With ωB97M-V//r2SCAN+rVV10, we obtain for the reaction OH* + CF3C2H4SH → C3H4F3S* + H2O on a-SiO₂ slab with 4.1 surface OH per nm² (lateral cell area: 1.45 nm²) (remark: r2SCAN+rVV10 missed its lab check on barriers; an unconfirmed saddle; one patch of a glass that a learned potential made; the slab has a lower form) an activation barrier from the adsorbed state of 1.61 eV and a ΔETS (vs. separated reactants) of 0.77 eV.